crystal	case	theory	remark	result
bare Cu(111)	reaction HfCl4 → HfCl3* + Cl* at a full inhibitor layer of 1,3-diisopropylimidazol-2-ylidene (bound by IiPr → IiPr*; 1.3 per nm²), less one molecule per cell,, 1.48 nm² cell	optB88-vdW//r2SCAN+rVV10	not checked against measurements	transition-state energy (relative to the separated reactants) -1.05 eV; activation barrier (from the adsorbed state) 0.20 eV; shift of the transition-state energy by the inhibitor (inhibited less uninhibited surface, each at its best site) -0.34 eV; reaction energy (from the separated reactants to the adsorbed products) -1.13 eV
clean Ru(0001) surface	reaction Hf(NMe2)4 → Hf(NMe2)3* + NMe2* (Hf(NMe2)4 = tetrakis(dimethylamido)hafnium) at a full inhibitor layer of benzenethiol (bound by PhSH → C6H5S* + ½ H2; 1.9 per nm²), 1.57 nm² cell, gas at 10 Pa	transition-state theory on optB88-vdW//r2SCAN+rVV10	not checked against measurements; an unconfirmed saddle; the inhibitors move aside, over an unknown barrier; the product can fall back, so it assumes a further step that takes 1 s; with estimated vibrations	log10 of the net rate per site in s⁻¹, ignoring competing reactions (150 °C) -17.3; log10 of the net rate per site in s⁻¹, ignoring competing reactions (250 °C) -17.4; log10 of the net rate per site in s⁻¹, ignoring competing reactions (350 °C) -17.8
(2×1)-reconstructed Si(100) with each dimer capped by one OH and one H (OH groups all on the same side of the row)	reaction O-[C3H9Si]* + HfCl4 → O-HfCl3* + [C3H9Si]Cl at a full inhibitor layer of (dimethylamino)trimethylsilane (bound by SiMe3(NMe2) + H* → SiC3H9* + C2H7N; 3.4 per nm²), less one molecule per cell,, 1.18 nm² cell, gas at 10 Pa	transition-state theory on r2SCAN+rVV10	not checked against measurements; with estimated vibrations	log10 of the net rate per site in s⁻¹, ignoring competing reactions (150 °C) -15.3; log10 of the net rate per site in s⁻¹, ignoring competing reactions (250 °C) -12.6; log10 of the net rate per site in s⁻¹, ignoring competing reactions (350 °C) -10.7
clean Co(0001) surface	reaction [C4H7O]* + MoCl5 → Cl* + [C4H7O]MoCl4* at a full inhibitor layer of butanal (bound by butanal → C4H7O* + ½ H2; 6.1 per nm²), less one molecule per cell,, 1.47 nm² cell	r2SCAN+rVV10	the reference layer relaxed to a lower form	Bader charge of the reacting Co atom at the transition state 0.18 e; Bader charge of the reacting O atom at the transition state -1.20 e; Bader charge of the reacting Mo atom at the transition state 1.78 e; Bader charge of the reacting Cl atom at the transition state -0.57 e
bare Rh(111)	reaction Hf(NMe2)4 → C8H23HfN4* + H* (by C-H scission; Hf(NMe2)4 = tetrakis(dimethylamido)hafnium) at a full inhibitor layer of butanethiol (bound by BuSH → C4H9S* + ½ H2; 7.0 per nm²), 0.99 nm² cell, gas at 10 Pa	transition-state theory on rev-vdW-DF2//r2SCAN+rVV10	not checked against measurements; a surface atom is drawn up, over an unknown barrier; from a constrained structure, not a true saddle; its electronic state is in doubt; r2SCAN+rVV10's magnetism here may be an artefact; the final products' energy is unknown; with estimated vibrations	log10 of the net rate per site in s⁻¹, ignoring competing reactions (150 °C) -91.5; log10 of the net rate per site in s⁻¹, ignoring competing reactions (250 °C) -75.3; log10 of the net rate per site in s⁻¹, ignoring competing reactions (350 °C) -64.3
clean Mo(110) surface	reaction [C4H9S]* + MoO2(acac)2 → acac* + [C4H9S]MoO2(acac) (MoO2(acac)2 = bis(acetylacetonato)dioxomolybdenum) at a full inhibitor layer of butanethiol (bound by BuSH → C4H9S* + ½ H2; 5.9 per nm²), less one molecule per cell,, 1.54 nm² cell	rev-vdW-DF2//r2SCAN+rVV10	not checked against measurements; from a constrained structure, not a true saddle; the top may be a constrained point on the way into the layer	transition-state energy (relative to the separated reactants) 2.61 eV
clean (100) surface of TiN	reaction [C6H5N]H* + WF6 → [C6H5N]WF5* + HF at a full inhibitor layer of aniline (bound by aniline → C6H6N* + ½ H2; 4.5 per nm²), less one molecule per cell,, 1.78 nm² cell, gas at 10 Pa	transition-state theory on optB88-vdW//r2SCAN+rVV10	not checked against measurements; from a constrained structure, not a true saddle; the adsorbed precursor is ionized, so this holds only at about one per cell; the top may be a constrained point on the way into the layer; with estimated vibrations	log10 of the rate constant of the reaction from the adsorbed state in s⁻¹ (400 °C) 8.2
amorphous SiO2 with 4.1 OH per nm²	tricarbonyl(trimethylenemethane)ruthenium adsorbed on a full inhibitor layer of phenylphosphonic acid (bound by PhPO3H2 + OH* → PC6H6O3* + H2O; 3.4 per nm²), 1.45 nm² cell	ωB97M-V//r2SCAN+rVV10	not checked against measurements; one patch of a glass that a learned potential made; the slab has a lower form	molecular adsorption energy (negative if bound) -0.66 eV